First-principles data

1. KBaVF₆ (P3m1, No. 156): r2SCAN+U absolute difference between majority- and minority-spin VBM energies 3.40 eV, opposite-spin conduction band edge above the CBM 1.18 eV
2. Li₂Ti₂(PO₄)₃ (Pbcn, No. 60): r2SCAN+U absolute difference between majority- and minority-spin VBM energies 2.73 eV, opposite-spin conduction band edge above the CBM 1.28 eV
3. Rb2ScPuSe4 (P2/m): r2SCAN+rVV10 absolute difference between majority- and minority-spin VBM energies 1.24 eV, opposite-spin conduction band edge above the CBM 0.42 eV
4. CuFe2O4 (P4122): r2SCAN+U absolute difference between majority- and minority-spin VBM energies 0.02 eV, opposite-spin conduction band edge above the CBM 0.95 eV
5. Na₃Bi₂MnSe₆ (P1̄, No. 2): r2SCAN+rVV10 absolute difference between majority- and minority-spin VBM energies 0.07 eV, opposite-spin conduction band edge above the CBM 1.62 eV
6. Ce₂Br₅ (P2₁/m, No. 11): r2SCAN+U absolute difference between majority- and minority-spin VBM energies 3.18 eV, opposite-spin conduction band edge above the CBM 0.35 eV
7. K2NaUCl6 (P21/c): r2SCAN+U absolute difference between majority- and minority-spin VBM energies 3.37 eV, opposite-spin conduction band edge above the CBM 0.25 eV
8. C₁₀H₁₂CoN₂O₈S₂ (C2/c, No. 15): r2SCAN+rVV10 absolute difference between majority- and minority-spin VBM energies 0.60 eV, opposite-spin conduction band edge above the CBM 0.62 eV
9. Cs₃Rb₃VI₈ (R3̄m, No. 166): r2SCAN+U+rVV10 absolute difference between majority- and minority-spin VBM energies 0.82 eV, opposite-spin conduction band edge above the CBM 0.36 eV
10. Yb4Ge3O9F6 (Cmcm): r2SCAN absolute difference between majority- and minority-spin VBM energies 0.18 eV, opposite-spin conduction band edge above the CBM 3.78 eV
11. Ca2Cr3O8 (P-1): r2SCAN+U absolute difference between majority- and minority-spin VBM energies 1.09 eV, opposite-spin conduction band edge above the CBM 1.82 eV
12. C₅H₇ClN₂NiO₄ (Pna2₁, No. 33): r2SCAN+rVV10 absolute difference between majority- and minority-spin VBM energies 0.13 eV, opposite-spin conduction band edge above the CBM 0.03 eV
13. TlGd(PO₄)₂ (I4̄m2, No. 119): r2SCAN absolute difference between majority- and minority-spin VBM energies 0.01 eV, opposite-spin conduction band edge above the CBM 0.00 eV
14. Rb₂CaUSe₄ (P2/m, No. 10): r2SCAN+rVV10 absolute difference between majority- and minority-spin VBM energies 1.17 eV, opposite-spin conduction band edge above the CBM 0.94 eV
15. Fr₃AmF₈ (I4/mmm, No. 139): r2SCAN absolute difference between majority- and minority-spin VBM energies 0.72 eV, opposite-spin conduction band edge above the CBM 1.42 eV
16. C₁₈H₂₆N₂O₂₀Yb₂ (P1̄, No. 2): r2SCAN+rVV10 absolute difference between majority- and minority-spin VBM energies 0.18 eV, opposite-spin conduction band edge above the CBM 2.49 eV
17. Tl₃CuBr₉ (Cc, No. 9): r2SCAN+U+rVV10 absolute difference between majority- and minority-spin VBM energies 0.03 eV, opposite-spin conduction band edge above the CBM 0.64 eV
18. Ag5InCl12 (P-1): r2SCAN+rVV10 absolute difference between majority- and minority-spin VBM energies 0.04 eV, opposite-spin conduction band edge above the CBM 3.11 eV
19. Li₃CmI₆ (C2, No. 5): r2SCAN+rVV10 absolute difference between majority- and minority-spin VBM energies 0.22 eV, opposite-spin conduction band edge above the CBM 0.68 eV
20. cryolite-type Na₃CuF₆ (P2₁/c, No. 14): r2SCAN absolute difference between majority- and minority-spin VBM energies 0.50 eV, opposite-spin conduction band edge above the CBM 4.98 eV
21. Mg30ZnFeO32 (P4/mmm): r2SCAN+U absolute difference between majority- and minority-spin VBM energies 0.79 eV, opposite-spin conduction band edge above the CBM 0.05 eV
22. Yb2Sn2O7 (Fd-3m): r2SCAN absolute difference between majority- and minority-spin VBM energies 0.16 eV, opposite-spin conduction band edge above the CBM 2.62 eV
23. KBaUBr₆ (P3̄1c, No. 163): r2SCAN+U absolute difference between majority- and minority-spin VBM energies 2.42 eV, opposite-spin conduction band edge above the CBM 0.34 eV
24. Li₄Fe₃V₃W₂O₁₆ (P1, No. 1): r2SCAN+U absolute difference between majority- and minority-spin VBM energies 0.43 eV, opposite-spin conduction band edge above the CBM 0.78 eV